When Pd5AgZn4 (P4/mmm, tetragonal) is calculated with HSE, the theoretical electronic band gap is 0.00 eV.
We ran HSE on a thin film exposing the (001) face of ZrAgAl (slab thickness of about 11 Å, indexed in the ordered cell, Ag atoms nearest the surface replaced with Au) and found that its theoretical electronic band gap is 0.00 eV.
When a 2D slab of nickel diselenide (P-3m1, trigonal) (1 ML) is calculated with PBEsol+DMFT, the theoretical electronic band gap is 0.00 eV.
When BaCuSi (P4/nmm, tetragonal) is calculated with rev-vdW-DF2, the theoretical electronic band gap is 0.00 eV.
When TaWCN (P-6m2, hexagonal) is calculated with HISS, the theoretical electronic band gap is 0.00 eV.
When a VRh3(0001) slab (P63/mmc, hexagonal) (12.8 Å slab) is calculated with HSE, the theoretical electronic band gap is 0.00 eV.
When CuAg4Al4 (I4/mmm) is calculated with BEEF-vdW, the theoretical electronic band gap is 0.00 eV.
When a rubidium(001) slab (I4/mmm, tetragonal) (5.3 Å slab) is calculated with HSE, the theoretical electronic band gap is 0.00 eV. When bulk Rb (Im-3m) is measured, the band gap is 0 eV (a metal, no gap).